Calculated properties

## vitreous As$_{2}$Se$_{3}$, one triplet O2 molecule
transition-state theory on PBE0-D3(BJ) on r2SCAN+rVV10 geometries results
remark: not checked against measurements; a learned potential made the glass; the search can miss sites where the gas takes an electron or reacts; uncertain by an order of magnitude or more; a real film may be far more permeable; in some cells a lower path may be missing, or the top is approximate, as no saddle converged, or what the saddle joins is unconfirmed, or the barrier is only a lower bound for its path, or one of the path's saddles is unconfirmed, so the barrier may be too low
log10 P (P in mol m⁻¹ s⁻¹ Pa⁻¹, dilute gas, 25 °C, median of 5 cells): -28.8
log10 P (P in mol m⁻¹ s⁻¹ Pa⁻¹, dilute gas, 200 °C, median of 5 cells): -23.6
log10 P (P in mol m⁻¹ s⁻¹ Pa⁻¹, dilute gas, 400 °C, median of 5 cells): -20.9

## amorphous GeSe2, one triplet O2 molecule
transition-state theory on r2SCAN on r2SCAN+rVV10 geometries results
remark: not checked against measurements; a learned potential made the glass; the search can miss sites where the gas takes an electron or reacts; uncertain by an order of magnitude or more; a real film may be far more permeable; in some cells the top is approximate, as no saddle converged
log10 P (P in mol m⁻¹ s⁻¹ Pa⁻¹, dilute gas, 25 °C, median of 5 cells): -25.5
log10 P (P in mol m⁻¹ s⁻¹ Pa⁻¹, dilute gas, 200 °C, median of 5 cells): -21.4
log10 P (P in mol m⁻¹ s⁻¹ Pa⁻¹, dilute gas, 400 °C, median of 5 cells): -19.3